Simulation summary

Crystal & Symmetry & System & Method & Remark & Result \\
\hline
monoclinic ZrO2 & P21/c & C on O's site next to Mg on Zr's site, charge -1, spin 1/2, on the O site with 3 Zr at a mean 2.09 Å, about C1 symmetry, nucleus: O with 3 Zr at 2.04 to 2.13 Å, 2.81 Å from the atom with the most spin & PBEsol on HSE06 geometries & this charge is never the stable one; the sign means little, as η is near 1 & quadrupole coupling eQVzz/h of ¹⁷O 0.71 MHz \\
GaF3(01-12) with one added GaF3 unit & - & reaction Ga* + F* + Zn(C2H5)2(g) → Ga(C2H5)* + ZnF(C2H5)(g) at the added Ga atom (originally bonded to 6 F), 2.01 nm² cell & RPBE//r²SCAN+rVV10 & not checked against measurements & reaction energy of the ligand's uptake -0.83 eV \\